Calculated properties

hydrogen transfer from adsorbed CH3OH to the N-terminated ε-TaN(10-11) surface to form adsorbed CH2OH / r2SCAN+rVV10//rev-vdW-DF2 (remark: the same calculation in rev-vdW-DF2 missed its lab check) / forward barrier E_a,fwd, referenced to the adsorbed reactant: 0.81 eV / E_a,app (from the gas-phase reactant): -0.85 eV
polar orthorhombic (space group No. 29) ZrO2 with Ge on 6.25% of cation sites and uncompensated V_O on 3.12% of the O sublattice, stress-free, one quasi-random Zr30Ge2O62 cell, single domain, axis 1 the long one and 3 along the polarization as counted from fluorite / HSE06 (remark: not checked against measurements) / 31 component of the piezoelectric stress tensor e: -1.96 C/m2 / 32 component of the piezoelectric stress tensor e: -1.78 C/m2 / 15 component of the piezoelectric stress tensor e: -0.39 C/m2 / 24 component of the piezoelectric stress tensor e: 0.56 C/m2
Ga2O3 in the amorphous phase, Ga atom (with a share of the trapped electrons; neighbours O at 1.81, 1.93 and 1.95 Å; nearest metal Ga at 2.42 Å; 1.34 Å from the defect) at an O vacancy (charge 0; the missing O was bonded to 3 Ga; nearest metals Ga at 1.3 Å, Ga at 1.8 Å, Ga at 1.9 Å, Ga at 3.2 Å and Ga at 3.4 Å) / LAK on r2SCAN geometries (remark: such values missed their lab check; a learned potential made the glass; includes a lasting rearrangement of the glass) / gallium-71 quadrupolar coupling C_Q: -27.9 MHz / quadrupolar asymmetry parameter η_Q: 0.33
In-Ga-O in the amorphous phase (In:Ga at. ratio 1:1), In atom (bonded to 5 O; to 6 O without the defect; 2.55 Å from the defect) at an O vacancy (charge 0; the missing O was bonded to 4 In; nearest metals In at 1.7 Å, In at 2.1 Å, In at 2.5 Å, In at 2.6 Å and Ga at 3.8 Å) / r²SCAN (remark: such values missed their lab check, which had only other elements; a learned potential made the glass; includes a lasting rearrangement of the glass) / ¹¹⁵In quadrupolar coupling constant C_Q: 298 MHz / quadrupolar asymmetry parameter η_Q: 0.84